First-principles data

AlCo$_{2}$Fe$_{3}$ (P4/mmm)
functional: EAM (force field)
bulk modulus: 117 GPa

ordered In$_{0.5}$Ga$_{0.5}$Bi (R$\bar{3}$m)
functional: DFT-PBE
average volume per atom: 29.1 Å^3/atom

rock-salt CsF (Fm-3m), neutral Cs vacancy, 32-atom cell
functional: DFT-PBEsol
net spin magnetization integrated over the cell: 0.972 μ_B
largest atomic spin magnetic moment: 0.073 μ_B

Si$_{6}$C$_{5}$Ge (Cm), neutral Cu at an interstitial site, 24-atom simulation cell
functional: DFT-PBE
density of states within about 0.4 eV of the Fermi energy: 0.123 states/eV per atom